We ran r2SCAN on Cl on the O site (site 3 of 4) in shortite Na$_2$Ca$_2$C$_3$O$_9$ (with 5.56% chlorine) and found that its total spin magnetic moment of the cell is 1 μ_B and its maximum atom-resolved spin moment is 0.218 μ_B. When Au$_5$AgGa [P4/mmm, no. 123] is calculated with PBEsol, the near-Fermi-level density of states (DOS, window half-width ≈ 0.4 eV) is 0.305 states/eV per atom. When Si on the Al site (site 2 of 4) in InAl$_4$PAs$_4$ [Imm2, no. 44] (1-in-20 replacement) is calculated with PBEsol (remark: doubtful), the substitutional energy is 1.53 eV. When a neutral vanadium-site vacancy (site 3 of 5) in V$_{12}$CuGe$_3$ [Pmmm, no. 47] (32-atom cell, chemical potentials of the pure elements) is calculated with HSE06 (remark: doubtful: it includes the strain energy of another functional's geometry), the formation enthalpy is 2.16 eV. We ran PBEsol+DMFT on ScRhNi$_4$ [F$\bar{4}$3m, no. 216] and found that its maximum long-time d-shell magnetic moment in the paramagnetic phase is 0.217 μ_B and its maximum equal-time d-shell moment is 1.199 μ_B. When a neutral native N interstitial in Sc$_2$InAl$_3$N$_6$ [P$\bar{3}$m1, no. 164] (48-atom supercell) is calculated with optPBE-vdW, the total spin magnetic moment of the cell is 1 μ_B and the maximum atom-resolved spin moment is 0.209 μ_B. We ran r2SCAN on the (1 1 0) surface of Au$_3$Ag$_2$ [P4/m, no. 83] (slab thickness = 13.5 Å) and found that its calculated electronic band gap is 0.00 eV. When Ba$_2$SiSe$_4$ [P2$_1$/m, no. 11] is calculated with r2SCAN, the cell volume per atom is 30.8 Å3/atom. We ran HSE06 on the (010) surface of SrHN [Pnma] (3.9 Å film) (remark: doubtful: it includes the strain energy of another functional's geometry) and found that its surface energy γ is 0.55 J/m^2. When P on the Sb site (3-fold site) in BaSb$_3$ [C2/m, no. 12] (1-in-24 replacement) is calculated with PBEsol, the substitutional energy is 0.24 eV. When Li substituting for Ag in Ba2AgZn3 [Fmmm] (1 in 4) is calculated with PBEsol, the near-Fermi-level density of states (DOS, window half-width ≈ 0.4 eV) is 0.725 states/eV per atom. When Ba$_6$AlIn$_3$O$_{12}$ [Amm2, no. 38] is calculated with r2SCAN, the Al–neighbour distance averaged over the 5 closest atoms is 1.932 Å. We ran rVV10 on a neutral Sb vacancy (site 2 of 5) in Sb10Se3 [R-3m] (52-atom cell) and found that its near-Fermi-level density of states (DOS, window half-width ≈ 0.4 eV) is 0.258 states/eV per atom. We ran PBEsol on a neutral C interstitial in Nb5S2 [P-1] (28-atom cell, S-rich) and found that its formation enthalpy is -0.72 eV. When the (0 1 0) surface of In$_2$Al$_3$P$_3$As$_2$ [Cm, no. 8] (slab thickness = 6.1 Å) is calculated with SOGGA, the electron affinity χ is 4.87 eV. We ran HSE06 on the (0 1 0) surface of Sr$_2$CdSb$_2$ [Cmc2$_1$, no. 36] (slab thickness = 8.8 Å) and found that its nearest-neighbor distance averaged over all atoms is 3.044 Å, its slab thickness d between the centres of the outermost atoms is 6.655 Å and its shortest interatomic distance d$_{min}$ is 2.837 Å. We ran PBEsol+DMFT on Ta4IrRuAl6 [P-3m1] and found that its maximum long-time d-shell magnetic moment in the paramagnetic phase is 0.117 μ_B, its maximum equal-time d-shell moment is 1.447 μ_B and its quasiparticle mass enhancement is 1.031. We ran r2SCAN+D4 on CdSiAsP [I2$_1$2$_1$2$_1$, no. 24] (remark: doubtful: it includes the strain energy of another functional's geometry) and found that its formation energy from the elements is -0.23 eV per atom. We ran HSE03 on the (10$\bar{1}$1) surface of Ta$_3$C$_2$ [R$\bar{3}$c, no. 167] (slab thickness = 9.0 Å) and found that its near-Fermi-level density of states (DOS, window half-width ≈ 0.2 eV) is 0.424 states/eV per atom. When the (11-20) surface of MgCd2HgTe4 [R3m] (6.9 Å film) is calculated with r2SCAN+D3(BJ)-ATM (remark: doubtful: it includes the strain energy of another functional's geometry), the surface energy γ is 0.37 J/m^2. We ran HSE06 on neutral Al on the La site in La$_2$Au$_3$GaAl$_4$ [P$\bar{4}$m2, no. 115] (30-atom cell, chemical potentials of the pure elements) (remark: doubtful: it includes the strain energy of another functional's geometry) and found that its formation enthalpy is 3.95 eV. When the (0 1 0) surface of NbPdSi [Pnma, no. 62] (slab thickness = 7.5 Å) is calculated with r2SCAN+D3(BJ)-ATM, the near-Fermi-level density of states (DOS, window half-width ≈ 0.2 eV) is 0.707 states/eV per atom. We ran MS-B86bl on a neutral Pt vacancy (site 4 of 4) in Y3Pt8Cu [P1] (36-atom cell) and found that its near-Fermi-level density of states (DOS, window half-width ≈ 0.4 eV) is 0.592 states/eV per atom. When a neutral W-site vacancy (next to 4 S and 2 Se) in TaW$_3$S$_4$Se$_4$ [Imm2, no. 44] (24-atom supercell) is calculated with rev-vdW-DF2, the near-Fermi-level density of states (DOS, window half-width ≈ 0.4 eV) is 0.234 states/eV per atom. When neutral Co on the Ni site (site 1 of 2) in CoPtNi$_6$ [P$\bar{6}$m2, no. 187] (24-atom supercell) is calculated with HISS (remark: doubtful: the cells may be in different spin or electronic states, so their differences needn't come from the stated change), the near-Fermi-level density of states (DOS, window half-width ≈ 0.4 eV) is 0.232 states/eV per atom, the spin polarization P close to the Fermi level is -18.77 %, the total spin magnetic moment of the cell is 24.55 μ_B and the maximum atom-resolved spin moment is 2.407 μ_B. When Ag on the Ir site (11-fold site) in Sc$_2$Hf$_2$Ir$_3$ [R$\bar{3}$m, no. 166] (1-in-21 replacement) is calculated with PBEsol, the substitutional energy is 2.37 eV. We ran r2SCAN on the (100) surface of Ni2AuGa [Pmma] (8.9 Å film) and found that its near-Fermi-level density of states (DOS, window half-width ≈ 0.2 eV) is 0.586 states/eV per atom. We ran HSE06 on the (11-20) surface of CsZnInCl6 [P312] (6.5 Å film) and found that its nearest-neighbor distance averaged over all atoms is 2.432 Å, its slab thickness d between the centres of the outermost atoms is 6.868 Å and its shortest interatomic distance d$_{min}$ is 2.174 Å. We ran r2SCAN on the (1 1 0) surface of Ti$_6$Ni$_2$N [C2/m, no. 12] (slab thickness = 11.4 Å) and found that its vacuum work function is 3.40 eV. We ran PBEsol+DMFT on a (001) surface slab of Ni$_3$Bi$_2$Te$_2$ (roughly 12 angstroms thick, using the ordered phase's crystallographic axes, outermost bismuth atoms replaced by phosphorus) and found that its maximum long-time d-shell magnetic moment in the paramagnetic phase is 0.113 μ_B, its maximum equal-time d-shell moment is 1.016 μ_B and its quasiparticle mass enhancement is 1.281. We ran r2SCAN on Si substituting for P in Ag3PSe4 [Pmn21] (1 in 4) and found that its substitutional energy is -0.85 eV. We ran r2SCAN on ordered CdS₀.₂Se₀.₂Te₀.₆ [Cm] and found that its electron band mass is 0.10 m_0.